Measurements on B2 Pd5 (C2/c) find a density of 10.684 g/cm³ (X-ray).
Task: estimate the DFT-r2SCAN result for monoclinic B2 Pd5 (No. 15).
Answer: shear modulus 54.9 GPa, Young's modulus 151 GPa, Poisson ratio 0.37, density 10.6 g/cm³, hydrostatic bulk modulus 197 GPa and universal anisotropy index 0.73

Task: estimate the DFT-r2SCAN result for tetragonal ordered Hf0.5Ti0.5Fe (No. 123).
Answer: shear modulus 106 GPa, Young's modulus 268 GPa, Poisson ratio 0.27, density 10 g/cm³, hydrostatic bulk modulus 191 GPa and universal anisotropy index 0.38

Q: What does DFT-r2SCAN give for hexagonal Ag1 Al3 Ca2 (No. 194)?
A: The shear modulus is 47.7 GPa, the Young's modulus is 114 GPa, the Poisson ratio is 0.20, the density is 3.54 g/cm³, the hydrostatic bulk modulus is 63.0 GPa and the universal anisotropy index is 0.03.

Q: What does DFT-r2SCAN give for tetragonal Mg1 Zr1 (No. 129)?
A: The shear modulus is 29.9 GPa, the Young's modulus is 76.5 GPa, the Poisson ratio is 0.28, the density is 4.17 g/cm³, the hydrostatic bulk modulus is 57.0 GPa and the universal anisotropy index is 4.6.

Q: What does DFT-r2SCAN give for hexagonal Nb6 Sn6 Y1 (No. 191)?
A: The shear modulus is 81.2 GPa, the Young's modulus is 200 GPa, the Poisson ratio is 0.23, the density is 8.11 g/cm³, the hydrostatic bulk modulus is 125 GPa and the universal anisotropy index is 0.03.

Task: estimate the r2SCAN+rVV10 result for tetragonal Ag1 Al2 Te4 (No. 111).
Answer: shear modulus 12.1 GPa, Young's modulus 32.4 GPa, Poisson ratio 0.35, density 5.12 g/cm³, hydrostatic bulk modulus 34.6 GPa and universal anisotropy index 0.69

Task: estimate the DFT-r2SCAN result for ZrTaB3 (Cmcm).
Answer: shear modulus 230 GPa, Young's modulus 536 GPa, Poisson ratio 0.17, density 9.51 g/cm³, hydrostatic bulk modulus 268 GPa and universal anisotropy index 0.15

Q: What does DFT-r2SCAN give for trigonal As2 Au1 Ni1 (No. 164)?
A: The shear modulus is 12.5 GPa, the Young's modulus is 36.3 GPa, the Poisson ratio is 0.45, the density is 9.89 g/cm³, the hydrostatic bulk modulus is 122 GPa and the universal anisotropy index is 28.

When ZrW2O8 (cubic, P213) is measured, the bulk modulus is 72.5 GPa. When ZrW2O8 (cubic, ordered, P213) is measured, the density is 5.0345 g/cm³ (0.3 K).
Q: What does DFT-r2SCAN give for orthorhombic zirconium tungstate (ZrW2O8) (No. 31)?
A: The shear modulus is 27.2 GPa, the Young's modulus is 72.9 GPa, the Poisson ratio is 0.34, the density is 4.89 g/cm³, the hydrostatic bulk modulus is 74.8 GPa and the universal anisotropy index is 1.2.

Q: What does DFT-r2SCAN give for tetragonal Au5 Cu2 Ga1 (No. 139)?
A: The shear modulus is 25.5 GPa, the Young's modulus is 72.3 GPa, the Poisson ratio is 0.42, the density is 15.4 g/cm³, the hydrostatic bulk modulus is 148 GPa and the universal anisotropy index is 1.0.

Q: What does DFT-r2SCAN give for hexagonal Al1 Ir2 Mg4 Si1 (No. 187)?
A: The shear modulus is 59.1 GPa, the Young's modulus is 150 GPa, the Poisson ratio is 0.27, the density is 6.53 g/cm³, the hydrostatic bulk modulus is 101 GPa and the universal anisotropy index is 0.30.

Task: estimate the DFT-r2SCAN result for tetragonal Cu2 Pt1 Zn5 (No. 139).
Answer: shear modulus 35.4 GPa, Young's modulus 98.1 GPa, Poisson ratio 0.38, density 10.2 g/cm³, hydrostatic bulk modulus 141 GPa and universal anisotropy index 12

Q: What does DFT-r2SCAN give for rhombohedral Co3 Ni1 Si4 (No. 146)?
A: The shear modulus is 119 GPa, the Young's modulus is 307 GPa, the Poisson ratio is 0.29, the density is 6.79 g/cm³, the hydrostatic bulk modulus is 238 GPa and the universal anisotropy index is 0.03.

Q: What does DFT-r2SCAN give for Cu2MoO5 (C2/m)?
A: The shear modulus is 21.1 GPa, the Young's modulus is 57.0 GPa, the Poisson ratio is 0.35, the density is 4.72 g/cm³, the hydrostatic bulk modulus is 50.5 GPa and the universal anisotropy index is 11.

Q: What does DFT-r2SCAN give for cubic Ba1 Hf1 O6 Sr1 Zr1 (No. 216)?
A: The shear modulus is 99.1 GPa, the Young's modulus is 247 GPa, the Poisson ratio is 0.24, the density is 6.80 g/cm³, the hydrostatic bulk modulus is 161 GPa and the universal anisotropy index is 0.10.

Task: estimate the DFT-r2SCAN result for orthorhombic Al1 Cu6 Si1 (No. 25).
Answer: shear modulus 64.1 GPa, Young's modulus 169 GPa, Poisson ratio 0.32, density 7.66 g/cm³, hydrostatic bulk modulus 157 GPa and universal anisotropy index 0.15